First-principles data

At the r²SCAN level, the (11-3) Ag₂Au₅ surface (space group C2/c) shows a surface energy of 0.97 J m⁻². At the r²SCAN level, the (110) PbLa₂Te₄ surface (space group I-42d) shows a surface energy of 0.42 J m⁻². According to r²SCAN, the (111) Zr₄Re₂N surface (space group Fd-3m) has a surface energy of 2.25 J m⁻². According to r²SCAN, the (001) surface of LiVMoO6 (space group Cm) (remark: may be polar) has a surface energy of 0.45 J m⁻². According to r²SCAN, the (001) Pd₃Zn surface (space group I4/mmm) has a surface energy of 1.63 J m⁻². According to r²SCAN, the (101) Nb₃Si surface (space group I-4) has a surface energy of 2.47 J m⁻². According to r²SCAN, the (1-10) surface of TaSbO4 (space group P-1) has a surface energy of 0.65 J m⁻². According to r²SCAN+rVV10, the (102) orthorhombic Ca₂Ge surface has a surface energy of 0.93 J m⁻². According to r²SCAN, the (011) CuPd₁₆Se₃₁ surface (space group P1) has a surface energy of 0.47 J m⁻². According to r²SCAN, the (010) surface of YSF (space group Cmcm) has a surface energy of 0.41 J m⁻². At the r²SCAN+rVV10 level, the (011) Li₂CdSnSe₄ surface (space group Pna2₁) shows a surface energy of 0.50 J m⁻². At the r²SCAN+rVV10 level, the (10-12) surface of BaGa(BO3)F2 (space group P63/m) shows a surface energy of 0.99 J m⁻². According to r²SCAN, the (203) BaLaO surface (space group P4/nmm) has a surface energy of 0.45 J m⁻². According to LDA, the (001) CaY₅ surface (space group Cm) has a surface energy of 0.93 J m⁻². According to r²SCAN, the (100) surface of CuAlO(AsO4) (space group P21/c) has a surface energy of 0.91 J m⁻². According to r²SCAN+rVV10, the (100) CuZnAuSnS₄ surface (space group I-4) has a surface energy of 0.64 J m⁻². According to r²SCAN+rVV10, the (103) ordered Cd₀.₇₅Zn₀.₂₅Te surface (space group I-42m) has a surface energy of 0.52 J m⁻². At the r²SCAN level, the (010) surface of MgSnAsP (space group Cc) shows a surface energy of 0.71 J m⁻². At the r²SCAN level, the (31-1) Ca₂Co₃O₈ surface (space group C2/m) shows a surface energy of 0.97 J m⁻². According to r²SCAN, the (101) surface of ZnBeSi2N4 (space group I-4) (remark: may be polar) has a surface energy of 3.00 J m⁻². According to r²SCAN+U, the (10-14) LuZnFeO₄ surface (space group R3m) has a surface energy of 1.34 J m⁻². At the r²SCAN+rVV10 level, the (101) ordered Cd₀.₅Zn₀.₅Te₀.₂₅Se₀.₇₅ surface (space group C2) shows a surface energy of 0.47 J m⁻². According to r²SCAN, the (114) Sr₃Au₄Ga₄ surface (space group Immm) has a surface energy of 0.73 J m⁻². At the r²SCAN level, the (11-20) surface of MoAlGe (space group P3212) shows a surface energy of 2.01 J m⁻².